DFT results

compound	symmetry	system	theory	remark	result
HgZn3STe3	R3m	-0.75% biaxial strain in the (0001) plane	Stillinger-Weber (force field)	-	E(ε) − E(0) 1.033 meV/atom; average in-plane stress (σxx + σyy)/2 (tensile > 0) -0.848 GPa
CrAu2	I4/mmm	+2.4% uniaxial strain along [001]	MACE-MPA-0 (machine-learned potential)	-	E(ε) − E(0) 2.755 meV/atom; uniaxial normal stress (compression negative) 1.942 GPa
Sn7S2Se2Te3	#12	uniaxial strain ∥ [100]: +1.5%	DFT-PBEsol	-	E(ε) − E(0) 1.626 meV/atom; uniaxial normal stress (compression negative) 1.249 GPa
CdTeMoO6	#113	uniaxial strain ∥ [110]: +1%	r2SCAN+rVV10	-	E(ε) − E(0) 0.516 meV/atom; uniaxial normal stress (compression negative) 1.192 GPa
Fe14CoNi	I4/mmm	-1% biaxial strain in the (001) plane	MACE-MPA-0 (machine-learned potential)	-	E(ε) − E(0) 1.860 meV/atom; average in-plane stress (σxx + σyy)/2 (tensile > 0) -2.490 GPa
RbPrS2	#166	-0.75% equibiaxial strain in (0001)	PET-OMat-S (machine-learned potential)	-	E(ε) − E(0) 0.919 meV/atom; average in-plane stress (σxx + σyy)/2 (tensile > 0) -0.649 GPa
Sr2IrPtSi2	#115	sheared by +1.8% between the [100] and [001] axes	PET-OMat-S (machine-learned potential)	-	E(ε) − E(0) 3.056 meV/atom; shearing stress (τ) -0.270 GPa
Ru4IrCo	#156	uniaxial strain ∥ [11-20]: -0.8%	PET-OMat-S (machine-learned potential)	-	E(ε) − E(0) 1.120 meV/atom; uniaxial normal stress (compression negative) -3.455 GPa
Ag9InSn2	#187	-1.5% equibiaxial strain in (0001)	PET-OMat-S (machine-learned potential)	-	E(ε) − E(0) 4.122 meV/atom; average in-plane stress (σxx + σyy)/2 (tensile > 0) -2.288 GPa
Ag2HgSiS3Te	#8	+1% equibiaxial strain in (010)	DFT-PBEsol	-	E(ε) − E(0) 1.290 meV/atom; average in-plane stress (σxx + σyy)/2 (tensile > 0) 0.896 GPa
GaSb3S3Te3	Pm	-0.5% uniaxial strain along [010]	rev-vdW-DF2	-	E(ε) − E(0) 0.171 meV/atom; uniaxial normal stress (compression negative) -0.375 GPa
LaAu2CdGa2	#164	uniaxial strain ∥ [0001]: +1.5%	MACE-MPA-0 (machine-learned potential)	-	E(ε) − E(0) 0.981 meV/atom; uniaxial normal stress (compression negative) 0.947 GPa
delafossite ScCuO2	#166	+4.5% equibiaxial strain in (0001)	rigid-ion Morse (force field)	-	E(ε) − E(0) 38.67 meV/atom; average in-plane stress (σxx + σyy)/2 (tensile > 0) 9.918 GPa
In2Ga5PSb6	#160	uniaxial strain ∥ [0001]: +1.2%	DFT-r2SCAN	-	E(ε) − E(0) 1.243 meV/atom; uniaxial normal stress (compression negative) 1.173 GPa
SrHg2Ga2	#129	-1% equibiaxial strain in (110)	DFT-r2SCAN	-	E(ε) − E(0) 1.782 meV/atom; average in-plane stress (σxx + σyy)/2 (tensile > 0) -1.025 GPa
Pb4Cd2TeSSe4	#5	-1.6% equibiaxial strain in (100)	DFT-r2SCAN	-	E(ε) − E(0) 3.528 meV/atom; average in-plane stress (σxx + σyy)/2 (tensile > 0) -1.231 GPa
L10 CoPt	P4/mmm	+3.38% shear strain between [100] and [001]	MEAM (force field)	-	E(ε) − E(0) 5.592 meV/atom; shearing stress (τ) 3.926 GPa
Ga6As3P2Sb	Cm	+2% uniaxial strain along [001]	GFN1-xTB (tight binding)	-	E(ε) − E(0) 2.743 meV/atom; uniaxial normal stress (compression negative) 1.729 GPa
RaMoF6	#166	+1% equibiaxial strain in (11-20)	DFT-r2SCAN	doubtful: the cells may be in different spin or electronic states, so their differences needn't come from the stated change	E(ε) − E(0) -17.32 meV/atom
MgIn2S4	#186	uniaxial strain ∥ [1-100]: -1%	r2SCAN+D3(BJ)	-	E(ε) − E(0) 0.431 meV/atom; uniaxial normal stress (compression negative) -0.611 GPa
hcp Fe	#194	uniaxial strain ∥ [1-100]: +3%	EAM (force field)	-	E(ε) − E(0) 1.772 meV/atom; uniaxial normal stress (compression negative) 1.895 GPa
half-Heusler YNiBi	#216	+2% equibiaxial strain in (001)	optB88-vdW	-	E(ε) − E(0) 10.53 meV/atom; average in-plane stress (σxx + σyy)/2 (tensile > 0) 3.580 GPa
Au6In5Bi	#155	uniaxial strain ∥ [1-100]: +4.5%	DFT-r2SCAN	doubtful	E(ε) − E(0) 6.069 meV/atom
Ba6MoWO12	#148	+2% equibiaxial strain in (10-10)	DFT-PBEsol	-	E(ε) − E(0) 5.007 meV/atom; average in-plane stress (σxx + σyy)/2 (tensile > 0) 2.364 GPa
Co3Cu	#187	+1.6% equibiaxial strain in (0001)	PET-OMat-S (machine-learned potential)	-	E(ε) − E(0) 6.184 meV/atom; average in-plane stress (σxx + σyy)/2 (tensile > 0) 5.376 GPa
half-Heusler YNiSb	-	+1.6% biaxial strain parallel to (001), zero out-of-plane strain	DFT-PBEsol	-	E(ε) − E(0) 7.212 meV/atom
stannite Cu2CdSnS4	I-42m	+1% uniaxial strain along [100], other dimensions held	MS0	-	E(ε) − E(0) 0.107 meV/atom; uniaxial normal stress (compression negative) 1.006 GPa
tetragonal U3Si	-	+3.6% equibiaxial strain in (100)	PET-MAD-S 1.6 (machine-learned potential)	-	E(ε) − E(0) 35.56 meV/atom; average in-plane stress (σxx + σyy)/2 (tensile > 0) 7.768 GPa
Na3GaI4	#139	+3% uniaxial deformation along [110], cell otherwise fixed	PET-OMat-S (machine-learned potential)	-	E(ε) − E(0) 2.393 meV/atom; uniaxial normal stress (compression negative) 0.690 GPa
Mg2Zn3S2Se3	#44	-1% equibiaxial strain in (010)	PET-OMat-S (machine-learned potential)	-	E(ε) − E(0) 1.472 meV/atom; average in-plane stress (σxx + σyy)/2 (tensile > 0) -1.021 GPa
gamma-Ba4Ta2O9	#176	uniaxial strain ∥ [1-100]: -1.2%	DFT-r2SCAN	-	E(ε) − E(0) 0.877 meV/atom; uniaxial normal stress (compression negative) -1.194 GPa
Mn2Al	#139	-0.5% equibiaxial strain in (110)	MACE-MPA-0 (machine-learned potential)	-	E(ε) − E(0) 0.516 meV/atom; average in-plane stress (σxx + σyy)/2 (tensile > 0) -1.481 GPa